Simulation summary

At the PBEsol level, orthorhombic platinum silicide (space group Pnma) shows an electronic DOS in a window of about ±0.4 eV centered on the Fermi energy of 0.239 states/eV per atom.

According to PBEsol, Au substituting for Ag in Ca4Ag2ZnGa (space group R-3m) (1 in 8) has an electronic DOS in a window of about ±0.4 eV centered on the Fermi energy of 0.630 states/eV per atom.